* MoIr2Rh (Cmcm), Mn substituting for Rh, 1 in 8: vdW-DF-cx density of states within about 0.4 eV of the Fermi level 0.665 states/eV per atom
* Al8Ir2V (Immm, No. 71), (001)-oriented surface, film thickness 11.1 Å: HSE06 hybrid DFT density of states within about 0.2 eV of the Fermi level 0.320 states/eV per atom
* monoclinic Nb6C5 (C2/m), V substituting for Nb (site 1 of 2), 1 in 18: HSE06 hybrid DFT substitution energy 0.59 eV
* Br6CsMnSc (P312, No. 149), chlorine substitutional on bromine, Cl doping level: 5.56%: DFT (PBEsol) net spin moment of the cell 15 μB, largest spin moment on one atom 4.460 μB